Simulation summary

Calculations on NbTeICl2 (P2/c) with r2SCAN+D4 yield a ρ of 4.40 g cm⁻³ and an energy relative to competing phases of 44 meV atom⁻¹.
Calculations on CrVMo₂O₆ (R3, rhombohedral) with r2SCAN+U yield a ρ of 5.94 g cm⁻³ and an energy relative to competing phases of 15 meV atom⁻¹.
Calculations on Li4Mn2As3 (Imm2) with r²SCAN yield a ρ of 3.68 g cm⁻³, an atomisation energy per atom of 3.05 eV/atom and a D(E$_{F}$) of 0.229 per eV per atom.
With r2SCAN+U, we obtain for Ac$_{2}$NiCoO$_{6}$ (#14) a ρ of 9.07 g cm⁻³.
Calculations on LaAuTe (#194) with PBE yield a ρ of 9.05 g cm⁻³, an energy relative to competing phases of 180 meV atom⁻¹, an atomisation energy per atom of 4.25 eV/atom and a D(E$_{F}$) of 0.12 per eV per atom.
With r²SCAN, we obtain for La2NiScO6 (P21/c) a ρ of 6.45 g cm⁻³, an energy relative to competing phases of 48 meV atom⁻¹ and an atomisation energy per atom of 6.47 eV/atom.
With r²SCAN, we obtain for antiperovskite Mn3ZnN (Pm-3m) a ρ of 6.59 g cm⁻³.
With r²SCAN, we obtain for barium lutetium tantalate (#225) a ρ of 8.15 g cm⁻³ and an energy relative to competing phases of -99 meV atom⁻¹.
Calculations on WNi2Ir2 (C2/m) with r²SCAN yield a ρ of 17.40 g cm⁻³, an atomisation energy per atom of 6.44 eV/atom and a D(E$_{F}$) of 1.09 per eV per atom.
Calculations on Ba$_{2}$CoNbO$_{6}$ (#225) with r²SCAN yield a ρ of 6.91 g cm⁻³ and an atomisation energy per atom of 5.93 eV/atom.
With r2SCAN+U, we obtain for Sr$_{2}$CoRuO$_{6}$ (#36) a ρ of 5.88 g cm⁻³ and an energy relative to competing phases of 21 meV atom⁻¹.
Calculations on Lu$_{3}$MoO$_{6}$(BO$_{3}$) (#173) with r²SCAN yield a ρ of 7.99 g cm⁻³, an energy relative to competing phases of 27 meV atom⁻¹ and an atomisation energy per atom of 6.80 eV/atom.
With r2SCAN+rVV10, we obtain for Hf$_{3}$O$_{2}$Se$_{2}$S$_{2}$ (#164) a ρ of 7.50 g cm⁻³ and an atomisation energy per atom of 6.50 eV/atom.
Calculations on Cs$_{2}$PbO$_{3}$ (#63) with r2SCAN+rVV10 yield a ρ of 6.53 g cm⁻³, an energy relative to competing phases of -70 meV atom⁻¹ and an atomisation energy per atom of 3.63 eV/atom.
As measured, AgBr (bromargyrite, Fm-3m) has a density of 6.4772 g/cm³ (X-ray). Calculations on silver monobromide (#164) with HSE06 yield a ρ of 5.21 g cm⁻³ and an energy relative to competing phases of 96 meV atom⁻¹.
With r²SCAN, we obtain for NbCuAl (#38) a ρ of 6.98 g cm⁻³, an energy relative to competing phases of 35 meV atom⁻¹, an atomisation energy per atom of 4.97 eV/atom and a D(E$_{F}$) of 0.46 per eV per atom.
Calculations on MoFeBe (Cmcm) with r²SCAN yield a ρ of 7.74 g cm⁻³, an energy relative to competing phases of 102 meV atom⁻¹, an atomisation energy per atom of 4.76 eV/atom and a D(E$_{F}$) of 0.53 per eV per atom.
Experimentally, AuPb3 (I-42m) has a density of 12.8 g/cm³ (tetragonal). With r²SCAN, we obtain for AuPb3 (I-42m) a ρ of 12.36 g cm⁻³, an energy relative to competing phases of -3 meV atom⁻¹, an atomisation energy per atom of 3.03 eV/atom and a D(E$_{F}$) of 0.45 per eV per atom.
Calculations on NbI (P63/m) with r2SCAN+rVV10 yield a ρ of 5.81 g cm⁻³, an atomisation energy per atom of 4.52 eV/atom and a D(E$_{F}$) of 0.237 per eV per atom.
With r2SCAN+rVV10, we obtain for K$_{2}$AgVSe$_{4}$ (#70) a ρ of 2.72 g cm⁻³, an energy relative to competing phases of 166 meV atom⁻¹ and an atomisation energy per atom of 3.42 eV/atom.
Calculations on Fe(OH)Br (#12) with r2SCAN+rVV10 yield a ρ of 4.39 g cm⁻³, an energy relative to competing phases of 22 meV atom⁻¹ and an atomisation energy per atom of 3.92 eV/atom.
Calculations on Ca7Fe2O10 (R-3m) with r2SCAN+U yield a ρ of 3.63 g cm⁻³ and an energy relative to competing phases of 33 meV atom⁻¹.
With r²SCAN, we obtain for Na$_{3}$Li$_{6}$Ba$_{2}$Mg$_{2}$ (#191) a ρ of 1.74 g cm⁻³, an energy relative to competing phases of 116 meV atom⁻¹, an atomisation energy per atom of 1.46 eV/atom and a D(E$_{F}$) of 0.61 per eV per atom.
Calculations on AcTaO$_{4}$ (#36) with r²SCAN yield a ρ of 9.18 g cm⁻³, an energy relative to competing phases of -86 meV atom⁻¹ and an atomisation energy per atom of 7.34 eV/atom.
With r²SCAN, we obtain for rubidium hexafluoroniobate(V) (#148) a ρ of 3.76 g cm⁻³, an energy relative to competing phases of -53 meV atom⁻¹ and an atomisation energy per atom of 4.97 eV/atom.
As measured, NaBF4 (Cmcm) has a density of 2.496 g/cm³ (ferruccite). With PBE, we obtain for orthorhombic sodium borofluoride a ρ of 2.37 g cm⁻³, an energy relative to competing phases of -171 meV atom⁻¹ and an atomisation energy per atom of 4.95 eV/atom.
Calculations on vanadium(III) borate (#15) with PBE yield a ρ of 4.34 g cm⁻³ and an atomisation energy per atom of 6.46 eV/atom.
In the lab, MnFeO3 (bixbyite, Ia-3) shows a density of 5.032 g/cm³ (X-ray). Calculations on MnFeO$_{3}$ (#87) with r²SCAN yield a ρ of 4.30 g cm⁻³, an atomisation energy per atom of 5.01 eV/atom and a D(E$_{F}$) of 0.259 per eV per atom.
With r²SCAN, we obtain for NaSiBO4 (I-4) a ρ of 2.78 g cm⁻³.
In experiments on MnO (Fm-3m), the density is 5.4 g/cm³ (given as specific gravity). Calculations on manganous oxide (#136) with r2SCAN+U yield a ρ of 4.22 g cm⁻³ and an energy relative to competing phases of 36 meV atom⁻¹.
Calculations on KMnBr$_{4}$ (#88) with r²SCAN yield a ρ of 3.32 g cm⁻³, an energy relative to competing phases of 79 meV atom⁻¹ and an atomisation energy per atom of 2.81 eV/atom.
Calculations on Rb$_{2}$AgPdCl$_{6}$ (#225) with r2SCAN+rVV10 yield a ρ of 3.97 g cm⁻³, an atomisation energy per atom of 3.13 eV/atom and a D(E$_{F}$) of 0.171 per eV per atom.